Computed values

- La10PbS16 (space group P-4, No. 81), carriers: electrons: HSE HSE06 electron effective mass along the lightest direction 0.80 mₑ, HSE06 conduction-band effective mass in the heavy-mass direction 0.97 mₑ, assured electron density-of-states effective mass (HSE06) 0.76 mₑ, HSE06 Fermi surface complexity factor for electrons 0.9, assured Fermi surface complexity factor for electrons from HSE06 0.9, min[E_CB2(k) − E_CB1(k)] for k near the CBM (HSE06) 0.21 eV
- α-lead(II) fluoride, carriers: both: HSE HSE06 electron effective mass along the lightest direction 1.01 mₑ, HSE06 conduction-band effective mass in the heavy-mass direction 1.04 mₑ, n-type DOS effective mass md* at the HSE06 level 0.99 mₑ, assured electron density-of-states effective mass (HSE06) 0.98 mₑ, HSE06 Fermi surface complexity factor for electrons 0.9, assured Fermi surface complexity factor for electrons from HSE06 0.9
- InGe2Te (space group P-3m1), carriers: both: HSE HSE06 electron effective mass along the lightest direction 0.07 mₑ, HSE06 conduction-band effective mass in the heavy-mass direction 1.58 mₑ, assured electron density-of-states effective mass (HSE06) 0.14 mₑ, HSE06 Fermi surface complexity factor for electrons 1.6, assured Fermi surface complexity factor for electrons from HSE06 1.6, min[E_CB2(k) − E_CB1(k)] for k near the CBM (HSE06) 0.06 eV
- Ga2HgSi6Se2 (space group R-3m, No. 166), carriers: electrons: HSE HSE06 electron effective mass along the lightest direction 0.22 mₑ, HSE06 conduction-band effective mass in the heavy-mass direction 15.41 mₑ, assured electron density-of-states effective mass (HSE06) 2.38 mₑ, HSE06 Fermi surface complexity factor for electrons 19.5, assured Fermi surface complexity factor for electrons from HSE06 19.5, min[E_CB2(k) − E_CB1(k)] for k near the CBM (HSE06) 0.05 eV
- Cd3Cs2Te4 (space group Ibam, No. 72), carriers: both: HSE HSE06 electron effective mass along the lightest direction 0.18 mₑ, HSE06 conduction-band effective mass in the heavy-mass direction 0.22 mₑ, n-type DOS effective mass md* at the HSE06 level 0.20 mₑ, assured electron density-of-states effective mass (HSE06) 0.20 mₑ, HSE06 Fermi surface complexity factor for electrons 0.9, assured Fermi surface complexity factor for electrons from HSE06 0.9
- olivine InLiGeO4, carriers: electrons: HSE HSE06 electron effective mass along the lightest direction 0.33 mₑ, HSE06 conduction-band effective mass in the heavy-mass direction 0.37 mₑ, n-type DOS effective mass md* at the HSE06 level 0.35 mₑ, assured electron density-of-states effective mass (HSE06) 0.35 mₑ, HSE06 Fermi surface complexity factor for electrons 1, assured Fermi surface complexity factor for electrons from HSE06 1
- AuZn2LuTe4 (space group R3m, No. 160), carriers: electrons: HSE HSE06 electron effective mass along the lightest direction 0.38 mₑ, HSE06 conduction-band effective mass in the heavy-mass direction 4.28 mₑ, min[E_CB2(k) − E_CB1(k)] for k near the CBM (HSE06) 0.48 eV, HSE06 minimum same-k energy spacing from the lowest conduction band to the next near the conduction band minimum (up to 5 eV) 0.48 eV, HSE06 limited electron DOS mass 1.71 mₑ
- InAs7Se12 (space group Pmc2_1, No. 26), carriers: electrons: HSE HSE06 electron effective mass along the lightest direction 0.15 mₑ, HSE06 conduction-band effective mass in the heavy-mass direction 3.76 mₑ, assured electron density-of-states effective mass (HSE06) 1.13 mₑ, HSE06 Fermi surface complexity factor for electrons 5.4, assured Fermi surface complexity factor for electrons from HSE06 5.4, min[E_CB2(k) − E_CB1(k)] for k near the CBM (HSE06) 0.00 eV
- Si6As8Se3 (space group P31m, No. 157), carriers: electrons: HSE HSE06 electron effective mass along the lightest direction 0.27 mₑ, HSE06 conduction-band effective mass in the heavy-mass direction 0.96 mₑ, assured electron density-of-states effective mass (HSE06) 1.80 mₑ, HSE06 Fermi surface complexity factor for electrons 11.6, assured Fermi surface complexity factor for electrons from HSE06 11.6, min[E_CB2(k) − E_CB1(k)] for k near the CBM (HSE06) 0.02 eV
- BaCd2As2 (space group I4/mmm), carriers: both: HSE HSE06 electron effective mass along the lightest direction 0.21 mₑ, HSE06 conduction-band effective mass in the heavy-mass direction 1.88 mₑ, assured electron density-of-states effective mass (HSE06) 0.42 mₑ, HSE06 Fermi surface complexity factor for electrons 1.7, assured Fermi surface complexity factor for electrons from HSE06 1.7, min[E_CB2(k) − E_CB1(k)] for k near the CBM (HSE06) 0.89 eV
- TlSe-type thallium indium diselenide, carriers: both: HSE HSE06 electron effective mass along the lightest direction 0.37 mₑ, HSE06 conduction-band effective mass in the heavy-mass direction 0.47 mₑ, n-type DOS effective mass md* at the HSE06 level 0.42 mₑ, assured electron density-of-states effective mass (HSE06) 0.42 mₑ, HSE06 Fermi surface complexity factor for electrons 1, assured Fermi surface complexity factor for electrons from HSE06 1
- GaHgF5 (space group C2/c, No. 15), carriers: electrons: HSE HSE06 electron effective mass along the lightest direction 0.44 mₑ, HSE06 conduction-band effective mass in the heavy-mass direction 0.51 mₑ, assured electron density-of-states effective mass (HSE06) 0.48 mₑ, HSE06 Fermi surface complexity factor for electrons 1, assured Fermi surface complexity factor for electrons from HSE06 1, min[E_CB2(k) − E_CB1(k)] for k near the CBM (HSE06) 2.45 eV
- α-tin monoselenide (space group Pnma, No. 62), carriers: electrons: HSE HSE06 electron effective mass along the lightest direction 0.12 mₑ, HSE06 conduction-band effective mass in the heavy-mass direction 0.20 mₑ, assured electron density-of-states effective mass (HSE06) 0.26 mₑ, HSE06 Fermi surface complexity factor for electrons 2.2, assured Fermi surface complexity factor for electrons from HSE06 2.2, min[E_CB2(k) − E_CB1(k)] for k near the CBM (HSE06) 0.00 eV
- AgCsTe (space group C2/m, No. 12), carriers: both: HSE HSE06 electron effective mass along the lightest direction 0.17 mₑ, HSE06 conduction-band effective mass in the heavy-mass direction 0.43 mₑ, assured electron density-of-states effective mass (HSE06) 0.24 mₑ, HSE06 Fermi surface complexity factor for electrons 1, assured Fermi surface complexity factor for electrons from HSE06 1, min[E_CB2(k) − E_CB1(k)] for k near the CBM (HSE06) 0.42 eV
- Sb2SeS2 (space group Pnma, No. 62), carriers: electrons: HSE HSE06 electron effective mass along the lightest direction 0.17 mₑ, HSE06 conduction-band effective mass in the heavy-mass direction 6.38 mₑ, assured electron density-of-states effective mass (HSE06) 1.51 mₑ, HSE06 Fermi surface complexity factor for electrons 7, assured Fermi surface complexity factor for electrons from HSE06 7, min[E_CB2(k) − E_CB1(k)] for k near the CBM (HSE06) 0.00 eV
- InGeSe3 (space group R-3), carriers: electrons: HSE HSE06 electron effective mass along the lightest direction 0.13 mₑ, HSE06 conduction-band effective mass in the heavy-mass direction 0.24 mₑ, assured electron density-of-states effective mass (HSE06) 0.15 mₑ, HSE06 Fermi surface complexity factor for electrons 1, assured Fermi surface complexity factor for electrons from HSE06 1, min[E_CB2(k) − E_CB1(k)] for k near the CBM (HSE06) 1.12 eV